Computed values

## Ga2AlGe3As3O18 (P312)
r2SCAN+rVV10 results
signed distance to the hull of all other phases (positive above): 50 meV per atom

## K2SrAl4Si4 (I4/mmm)
r2SCAN meta-GGA results
magnetic moment: 0.00 μ_B/atom